{"compound": "Co2CuSi2", "space_group": "P4/mbm", "system": "tin on the silicon site, 1 out of 12", "method": "DFT-LDA", "near-Fermi-level density of states (DOS, window half-width ≈ 0.4 eV) [states/eV per atom]": 0.362}
{"compound": "CoCrHf", "space_group": "Amm2", "method": "DFT-LDA", "near-Fermi-level density of states (DOS, window half-width ≈ 0.4 eV) [states/eV per atom]": 1.155}
{"compound": "Ga6MgZn", "space_group": "P4/mmm", "system": "neutral magnesium vacancy, periodic cell with 32 atoms", "method": "HSE06 hybrid DFT", "near-Fermi-level density of states (DOS, window half-width ≈ 0.4 eV) [states/eV per atom]": 0.332}
{"compound": "P2Ru2Sr", "space_group": "I4/mmm", "method": "r2SCAN meta-GGA", "near-Fermi-level density of states (DOS, window half-width ≈ 0.4 eV) [states/eV per atom]": 0.323}
{"compound": "CoMn6NiP8", "space_group": "Cm", "method": "SG4", "near-Fermi-level density of states (DOS, window half-width ≈ 0.4 eV) [states/eV per atom]": 0.637}
{"compound": "Ca2HfP3Pt7", "space_group": "I-4m2", "system": "neutral antisite calcium on the platinum sublattice (site 3 of 4), periodic cell with 26 atoms", "method": "DFT (PBEsol)", "near-Fermi-level density of states (DOS, window half-width ≈ 0.4 eV) [states/eV per atom]": 0.360}
{"compound": "Cu2RuSc4Zn", "space_group": "R-3m", "method": "r2SCAN meta-GGA", "near-Fermi-level density of states (DOS, window half-width ≈ 0.4 eV) [states/eV per atom]": 0.631}
{"compound": "Ag3Bi4MgSr2", "space_group": "C222", "system": "sodium on the strontium site, 1 out of 6", "method": "r2SCAN meta-GGA", "near-Fermi-level density of states (DOS, window half-width ≈ 0.4 eV) [states/eV per atom]": 0.151}
{"compound": "Ge4Sn", "space_group": "Cm", "method": "mBEEF", "near-Fermi-level density of states (DOS, window half-width ≈ 0.4 eV) [states/eV per atom]": 0.031}
{"compound": "CrMn2Ni", "space_group": "Fm-3m", "system": "tin on the chromium site, 1 out of 8", "method": "DFT (PBEsol)", "remark": "doubtful", "near-Fermi-level density of states (DOS, window half-width ≈ 0.4 eV) [states/eV per atom]": 1.103, "near-EF spin polarization [%]": -36.15, "M_tot per cell [μB]": 34.74, "largest local magnetic moment (spin contribution) [μB]": 2.483}
{"compound": "Ag3In7Sn2", "space_group": "P3m1", "system": "neutral hydrogen interstitial, periodic cell with 36 atoms", "method": "HSE06 hybrid DFT", "near-Fermi-level density of states (DOS, window half-width ≈ 0.4 eV) [states/eV per atom]": 0.333}
{"compound": "Pt2ScZn", "space_group": "I4/mmm", "system": "neutral scandium vacancy, periodic cell with 32 atoms", "method": "HSE03", "near-Fermi-level density of states (DOS, window half-width ≈ 0.4 eV) [states/eV per atom]": 0.254}
{"compound": "Bi5Ca2In", "space_group": "I4/mmm", "system": "neutral bismuth vacancy (next to 8 Bi and 4 Ca), periodic cell with 32 atoms", "method": "TM", "near-Fermi-level density of states (DOS, window half-width ≈ 0.4 eV) [states/eV per atom]": 0.508}
{"compound": "Rh3W", "space_group": "P63/mmc", "system": "sodium on the tungsten site, 1 out of 6", "method": "vdW-DF-cx", "near-Fermi-level density of states (DOS, window half-width ≈ 0.4 eV) [states/eV per atom]": 0.751}
{"compound": "CoCu2Zr", "space_group": "I4/mmm", "system": "neutral boron interstitial, periodic cell with 36 atoms", "method": "DFT (PBEsol)", "near-Fermi-level density of states (DOS, window half-width ≈ 0.4 eV) [states/eV per atom]": 0.435}
{"compound": "AgCu4Pt3", "space_group": "Pmm2", "method": "optPBE-vdW", "near-Fermi-level density of states (DOS, window half-width ≈ 0.4 eV) [states/eV per atom]": 0.546}
{"compound": "CIn2La6O", "space_group": "Fm-3m", "system": "chlorine on the carbon site, 1 out of 4", "method": "AM05", "near-Fermi-level density of states (DOS, window half-width ≈ 0.4 eV) [states/eV per atom]": 0.627}
{"compound": "Nb2ReS8Ta", "space_group": "Imm2", "system": "arsenic on the sulfur site (site 3 of 4), 1 out of 16", "method": "r2SCAN meta-GGA", "near-Fermi-level density of states (DOS, window half-width ≈ 0.4 eV) [states/eV per atom]": 0.391}
{"compound": "Ag5Cu3", "space_group": "P-4m2", "system": "neutral silver vacancy (site 2 of 4), periodic cell with 32 atoms", "method": "DFT (PBEsol)", "near-Fermi-level density of states (DOS, window half-width ≈ 0.4 eV) [states/eV per atom]": 0.291}
{"compound": "Ag5Zr", "space_group": "P4/mmm", "system": "magnesium on the silver site (site 3 of 3), 1 out of 20", "method": "HISS", "near-Fermi-level density of states (DOS, window half-width ≈ 0.4 eV) [states/eV per atom]": 0.450}
{"compound": "Ge3Sb2SeTe5", "space_group": "P1", "method": "BEEF-vdW", "remark": "doubtful", "near-Fermi-level density of states (DOS, window half-width ≈ 0.4 eV) [states/eV per atom]": 0.276}
{"compound": "TaPtSe3Te", "space_group": "Cm", "system": "Nb substituting for Ta, 25% Nb", "method": "r²SCAN+rVV10", "near-Fermi-level density of states (DOS, window half-width ≈ 0.4 eV) [states/eV per atom]": 0.460}
{"compound": "GaIn8Sn6", "space_group": "R-3", "method": "HSE06 hybrid DFT", "near-Fermi-level density of states (DOS, window half-width ≈ 0.4 eV) [states/eV per atom]": 0.403}
{"compound": "CrRe4Si3", "space_group": "I4/mcm", "method": "TASK", "near-Fermi-level density of states (DOS, window half-width ≈ 0.4 eV) [states/eV per atom]": 0.700}
{"compound": "InNb6S8", "space_group": "P3", "system": "selenium on the sulfur site (site 4 of 4), 12.5% Se doping", "method": "optB88-vdW", "near-Fermi-level density of states (DOS, window half-width ≈ 0.4 eV) [states/eV per atom]": 0.342}
{"compound": "AlMn", "space_group": "Pm-3m", "system": "gold on the manganese site, 1 out of 16", "method": "HISS", "near-Fermi-level density of states (DOS, window half-width ≈ 0.4 eV) [states/eV per atom]": 0.257, "near-EF spin polarization [%]": -46.55, "M_tot per cell [μB]": 55.87, "largest local magnetic moment (spin contribution) [μB]": 4.164}
{"compound": "A15 PdTi3", "system": "niobium on the titanium site, 1 out of 24", "method": "r2SCAN meta-GGA", "near-Fermi-level density of states (DOS, window half-width ≈ 0.4 eV) [states/eV per atom]": 1.196}
{"compound": "Fe5Ti4Zr", "space_group": "P4/mmm", "method": "BEEF-vdW", "near-Fermi-level density of states (DOS, window half-width ≈ 0.4 eV) [states/eV per atom]": 0.585}
{"compound": "Cu2OTi4", "space_group": "Fd-3m", "system": "cadmium on the titanium site (6-fold site), 1 out of 16", "method": "SOGGA11", "near-Fermi-level density of states (DOS, window half-width ≈ 0.4 eV) [states/eV per atom]": 1.023, "M_tot per cell [μB]": 0.002, "largest local magnetic moment (spin contribution) [μB]": 0.000}
{"compound": "Hf2N6YZr3", "space_group": "P-1", "system": "neutral nitrogen self-interstitial, periodic cell with 36 atoms", "method": "DFT (PBEsol)", "near-Fermi-level density of states (DOS, window half-width ≈ 0.4 eV) [states/eV per atom]": 0.264}
{"compound": "FeHf3N", "space_group": "Cmcm", "method": "DFT (PBEsol)", "near-Fermi-level density of states (DOS, window half-width ≈ 0.4 eV) [states/eV per atom]": 0.696}
{"compound": "Au4Ca3Sr", "space_group": "P4/mmm", "system": "neutral calcium vacancy (site 2 of 3), periodic cell with 32 atoms", "method": "vdW-DF2", "near-Fermi-level density of states (DOS, window half-width ≈ 0.4 eV) [states/eV per atom]": 0.622}